Computed values

With r2SCAN+rVV10, we obtain for Lu3SnC (space group Pm-3m) a net magnetization of 0.00 μB/atom.
Calculations on Sm3SbO3 (space group C2/m) with r2SCAN (remark: 4f moments left out) yield a net magnetization of 0.00 μB/atom.
With PBEsol, we obtain for Co7Ni2 (space group P-31m) a net magnetization of 1.39 μB/atom.
With r2SCAN, we obtain for Sc8ZnIn23 (space group P4/mmm) a net magnetization of 0.00 μB/atom.